the first transition state in the aqueous cleavage of the Sn-O bond of Sn(OH)3-OSn(OH)3 (a cluster model of SnO2) by HF, 3 further explicit waters, etchant at 1 mol/L, a path on which the metal first binds the new group; at this point: Sn-F forms and 2 H transfers by ωB97M-V/SMD//B3LYP-D4 -> Wiberg bond order (WBO) of the tin–oxygen bond to the leaving group 0.37, IAO-derived charge of the tin center 1.97 e, charge of the departing O atom in the intrinsic atomic orbital basis -0.85 e, Sn-F Wiberg bond order (forming bond) 0.05
intermediate in the aqueous cleavage of the Sn-O bond of Sn(CH3)(OH)2-OSn(OH)2CH3 (a cluster model of a tin-oxo resist) by acetic acid, 3 further explicit waters, etchant at 1 mol/L, a path on which the metal first binds the new group; at this point: with the bond whole and a new group other than water on the metal by ωB97M-V/SMD//B3LYP-D4 -> Wiberg bond order (WBO) of the tin–oxygen bond to the leaving group 0.34, IAO-derived charge of the tin center 1.83 e, charge of the departing O atom in the intrinsic atomic orbital basis -0.86 e
first transition state in the aqueous cleavage of the Sn-O bond of Sn(OH)3-OSi(OH)3 (a cluster model of a silicate of Sn) by F⁻, 3 further explicit waters, etchant at 1 mol/L, a path on which the metal first binds the new group; at this point: Sn-F forms by ωB97M-V/SMD//B3LYP-D4 -> Wiberg bond order (WBO) of the tin–oxygen bond to the leaving group 0.60, IAO-derived charge of the tin center 1.97 e, charge of the departing O atom in the intrinsic atomic orbital basis -1.04 e, Sn-F Wiberg bond order (forming bond) 0.06
Sn(OH)3-OSi(OH)3 dissolved in water, reactant, before attack at the bond written as a dash by ωB97M-V/SMD//B3LYP-D4 -> Wiberg bond order (WBO) of the tin–oxygen bond to the leaving group 0.63, IAO-derived charge of the tin center 2.06 e, charge of the departing O atom in the intrinsic atomic orbital basis -1.03 e, energy of the highest occupied molecular orbital -11.236 eV, LUMO energy (may be a diffuse state) -0.272 eV